{"compound": "a-SiO₂ with an OH site density of 4.1 sites/nm²", "system": "reaction [C5H9O2]* + Hf(NMe2)4 → NMe2* + [C5H9O2]Hf(NMe2)3 (Hf(NMe2)4 = tetrakis(dimethylamido)hafnium) at a full inhibitor layer of pivalic acid (bound by tBuCOOH + OH* → C5H9O2* + H2O; 2.8 per nm²), supercell area 1.45 nm², p_gas = 10 Pa", "method": "transition-state theory on HSE06-D3(BJ)//r2SCAN+rVV10", "remark": "not checked against measurements; an unconfirmed saddle; one patch of a glass that a learned potential made; the slab has a lower form; with estimated vibrations", "common logarithm of the net per-site reaction rate in s⁻¹ at 150 °C, competition from other reactions ignored": -22.4, "common logarithm of the net per-site reaction rate in s⁻¹ at 250 °C, competition from other reactions ignored": -19.6, "common logarithm of the net per-site reaction rate in s⁻¹ at 350 °C, competition from other reactions ignored": -17.6}